Formula	Symmetry	Case	Method	Remark	Phonon thermal conductivity at 300 K with the defect's mass mismatch but unchanged force constants [W/m-K]
4H-SiC	#186	rhodium replacing carbon, 4H, C(k) site, q = -1, off-center Rh, no phonon-carrier scattering, n_def = 1×10²⁰ cm⁻³, orientational average	r2SCAN + T-matrix and Boltzmann transport	this method missed its lab check on dopants that give free carriers	167